According to PET-OMAD-S (machine-learned potential), 6H-SiC (space group P63mc) (started as P63mc (form 1)) (remark: doubtful: the k-mesh, or the interpolation on it, may be too coarse) has a κ_l,avg (300 K) of 364.3 W m⁻¹ K⁻¹, a lattice contribution to the c-axis thermal conductivity at 300 K of 281.0 W m⁻¹ K⁻¹ and an average κ_L at 300 K (isotopically pure) of 410.1 W m⁻¹ K⁻¹. Measurements on it find a thermal conductivity of 4.9 W/(cm K) (6H, 300 K) and a thermal conductivity of 273 W/(m K) (6H, single crystal, along c, 300 K, semi-insulating).